Computed values

La6In2Al (space group P-62m); DFT (r2SCAN); atomic volume: 33.9 Å3/atom
Ga2TeSeS (space group No. 9); r²SCAN+rVV10; atomic volume: 25.8 Å3/atom
Sn3Li4Se8 (space group No. 166); DFT (r2SCAN); atomic volume: 23.6 Å3/atom
ZnNa6F12 (space group No. 148); DFT (r2SCAN); atomic volume: 13.1 Å3/atom
Ir3Rh3Zr2 (space group No. 47); DFT (r2SCAN); atomic volume: 15.3 Å3/atom
InNa2K3O4 (space group No. 14); DFT (r2SCAN); atomic volume: 17.6 Å3/atom
Bi3OSe3 (space group P63/m); r²SCAN+rVV10; atomic volume: 28.0 Å3/atom
AmAgCs2I6 (space group No. 225); r²SCAN+rVV10; atomic volume: 43.9 Å3/atom
PuYLi2S4 (space group No. 10); DFT (r2SCAN); atomic volume: 21.0 Å3/atom
La2MgPt3Ga4 (space group P-4m2); DFT (r2SCAN); atomic volume: 20.1 Å3/atom
InPt5Te (space group No. 123); DFT (r2SCAN); atomic volume: 17.7 Å3/atom
Fe5NiPt6 (space group Cmmm); DFT (r2SCAN); atomic volume: 13.8 Å3/atom